{"compound": "reaction MoH2(Cp)* → MoH2* + (Cp)* on Mo(321)", "method": "rev-vdW-DF2", "remark": "this method missed its lab check; the barrier may be far too high, as the path may not begin at the reactant's lowest pose; DFT didn't follow the whole path", "Ea from the adsorbed reactant [eV]": 1.35}
{"compound": "CH₃C-covered Al/Ir-terminated IrAl(110)", "system": "cell cross-section 1.02 nm^2", "method": "r2SCAN+rVV10//rev-vdW-DF2", "remark": "not checked against measurements; lies above a mixture of thinner and denser layers in rev-vdW-DF2", "ΔEf per adsorbate at 8.8 nm^-2 vs. CH₄(g) and H₂(g), mean [eV]": 2.60}